InGaZnO$_4$ in a low-density amorphous state at 5.24 g/cm³, Ga atom (with a share of the trapped electrons; neighbours O at 1.85, 1.91 and 1.93 Å; nearest metal In at 2.60 Å; 2.54 Å from the defect) at interstitial H (charge -1; as a hydroxyl; nearest metals Ga at 2.5 Å, In at 2.6 Å, In at 2.8 Å, In at 2.8 Å and In at 3.1 Å) by r2SCAN (remark: not checked against measurements; a learned potential made the glass; metals trap two of the electrons, and in HSE06 such forms are almost never as stable as charge +1; without the cell's charged background, about 0.2 eV higher per unit of positive charge; with the core hole its sign may differ) → initial-state Ga 1s core-level binding energy shift relative to the Ga average in the defect-free film 0.33 eV, change in the atom's initial-state Ga 1s binding energy on introducing the defect -0.09 eV
MgIn$_3$ (Pm$\bar{3}$m) by r2SCAN + spin-orbit coupling + Boltzmann transport (remark: the same calculation in r2SCAN missed its lab check) → electron-phonon resistivity ρ$_e$-ph at T = 295 K 8.28 μΩ cm, electron-phonon resistivity ρ$_e$-ph at T = 373 K 10.6 μΩ cm, electron-phonon resistivity ρ$_e$-ph at T = 673 K 19.9 μΩ cm
gaseous VOCl⁻, anion of: chlorooxovanadium by ωB97M-V//ωB97X-D3(BJ) → multiplicity of the electronic ground state 4
SiOCH model surface of methylated a-SiO$_2$ (2.8 Si-CH$_3$/nm², 1.4 OH/nm²), reaction [C5H15N2Si]* + Ru(tmm)(CO)3 → [C5H15N2Si]Ru(tmm)(CO)2* + CO (Ru(tmm)(CO)3 = tricarbonyl(trimethylenemethane)ruthenium) at a full inhibitor layer of tris(dimethylamino)(methyl)silane (bound by SiMe(NMe2)3 + H* → SiC5H15N2* + C2H7N; 0.7 per nm²), 1.45 nm² surface unit cell by ωB97M-V//r2SCAN+rVV10 (remark: not checked against measurements; one patch of a glass that a learned potential made; the slab may have a lower form) → ΔE, separated reactants → adsorbed products 0.21 eV, net reaction energy with reactants and products at infinite separation 0.45 eV
hydroxylated m-ZrO$_2$($\bar{1}$11) with 4.5 × 10¹⁴ bridging OH/cm², HfCl4 adsorbed on a full inhibitor layer of acetylacetone (enol) (bound by Hacac + OH* → C5H7O2* + H2O; 3.0 per nm²), surface cell area 1.33 nm², p = 10 Pa by transition-state theory on r2SCAN+rVV10 (remark: not checked against measurements; the adsorbed precursor has a lower state, perhaps behind a barrier; with estimated vibrations) → lg θ$_{eq}$ for molecular adsorption at 250 °C, with no reactions considered -9.9
oxidative attack of aqueous HO$_2$⁻ on the Ge–Si bond of the GeH(SiH$_3$)F–SiH$_3$ cluster model of SiGe, reactants plus 3 explicit H2O, etchant conc. 1 M, multistep oxidative route by ωB97M-V/SMD//B3LYP-D4 (remark: this method missed its lab check; the vibrations don't confirm a saddle) → electronic energy of the second transition state relative to the separated reactants (Si-O forms and Ge-O breaks) -44.2 kJ/mol
NH-covered Si/Ti-terminated C54-TiSi$_2$(131) (a < b < c setting), 1.11 nm² surface supercell by rev-vdW-DF2 (remark: the surface itself rearranges) → electron work function at a surface coverage of 10.9 nm⁻² 2.83 eV, mean atoms-in-molecules (Bader) net charge per adsorbate at 10.9 per square nanometre -1.44 e, electron work function at a surface coverage of 12.7 nm⁻² 2.93 eV, mean atoms-in-molecules (Bader) net charge per adsorbate at 12.7 per square nanometre -1.43 e, electron work function at a surface coverage of 14.5 nm⁻² 2.89 eV, mean atoms-in-molecules (Bader) net charge per adsorbate at 14.5 per square nanometre -1.45 e
Y-O bond-breaking step in the wet etch of Y(OH)$_2$(H$_2$O)-OSi(OH)$_3$ (cluster model of Y silicate) by aqueous H$_2$O$_2$ (O-O bond retained), with 3 extra explicit water molecules and 1 M etchant, route where the new group first attaches to the metal by ωB97M-V/SMD//B3LYP-D4 (remark: this method missed its lab check; includes the metal's uptake of water; the metal may hold too few waters; forms with a further bridge, which can be much lower, were left out) → electronic energy of the third intermediate relative to the separated reactants (with the bond whole and a new group other than water on the metal) -107.5 kJ/mol, E$_{el}$(TS4, Y–O cleavage) − E$_{el}$(separated reactants) -84.5 kJ/mol, electronic energy of the exit-channel complex relative to the separated-reactant asymptote -100.5 kJ/mol
strontium titanium trioxide (Pm$\bar{3}$m), cubic perovskite, (110)[001] shear, remaining stress components relaxed by HSE06 on r2SCAN geometries (remark: in r2SCAN the structure is unstable, or nearly so, even before it's strained; on a coarse k-mesh that may miss the band edges) → E$_g$ at σ$_{max}$(r2SCAN) 1.05 eV
C (Fd-3m), O on C's site, neutral, 2 unpaired electrons, 1e20 defects/cm³ by PBEsol (partly with r2SCAN force constants) + T-matrix and Boltzmann transport (remark: the same calculation in r2SCAN missed its lab check; leaves out scattering by the defect's spin or reorientation; from a small supercell, whose images affect the defect strongly) → lattice thermal conductivity suppression (1 − κ$_L$/κ$_L$,0) at 300 K 65 %, defect contribution to the thermal resistivity at 300 K 0.81 m K/kW
Li/1H-MoSe$_2$ free-standing monolayer with one Se2 double vacancy, both Se atoms of a column removed (one Li atom), at the top of the penetration barrier by r2SCAN+rVV10 → structural deformation energy of the sheet 2.54 eV
an isolated pair of neutral Si and Tc atoms, lowest electronic state found, relative to the separate atoms by scalar-relativistic PBE0 (remark: not checked against measurements) → two-body interaction energy at 1.8 Å separation -1.817 eV, two-body interaction energy at 2 Å separation -3.378 eV
non-crystalline AlF$_3$, reaction Al(CH3)* + F* + Al(CH3)3(g) → Al(CH3)2* + AlF(CH3)2(g) at a top Al atom (originally bonded to 5 F), surface unit cell of 1.39 nm² by HSE06-D3(BJ)//r2SCAN+rVV10 (remark: not checked against measurements; a state may be metastable; one site of one small amorphous model) → ligand-uptake reaction energy 0.82 eV
monoclinic HfO2 (P21/c), interstitial Ru, in the lowest form on its migration path by HSE06 (remark: the supercell may bias an open shell's anisotropy; not checked against measurements) → lowest principal value of the elastic dipole tensor for q = +1, E$_F$ = E$_{VBM}$ (positive = expansive) 4.2 eV, intermediate principal value of the elastic dipole tensor (positive = expansive) for charge state +1, Fermi level at the VBM 11.7 eV, most positive principal value of the elastic dipole tensor for charge state +1, Fermi level pinned at the VBM (positive for an expansive defect) 17.1 eV
reaction TaI5(g) + 2 SiHCl3(g) + 9/2 H2(g) → TaSi2(s) + 6 HCl(g) + 5 HI(g) by ωB97M-V with measured sublimation enthalpies and rev-vdW-DF2's formation energy of the solid (remark: this method missed its lab check) → reaction enthalpy ΔH at T = 298 K 5.46 eV
amorphous In-Ga-Zn oxide (In:Ga:Zn = 3:1:1), O atom (bonded to 2 In and 1 Ga; 2.75 Å from the defect) at interstitial H (charge -1; as a hydroxyl; nearest metals In at 2.5 Å, Zn at 2.7 Å, In at 2.7 Å, In at 2.8 Å and Zn at 3.1 Å) by LAK on r2SCAN geometries (remark: such values missed their lab check; a learned potential made the glass; it may ionize in a larger cell; metals trap two of the electrons, and in HSE06 such forms are almost never as stable as charge +1) → C_Q(¹⁷O) 2.92 MHz